With B3LYP, we obtain for brucite magnesium hydroxide (P-3m1) a high-frequency dielectric constant ε∞ of 2.35. In the lab, it shows an electronic permittivity of 2.5 (brucite, single crystal, along c, square of measured refractive index).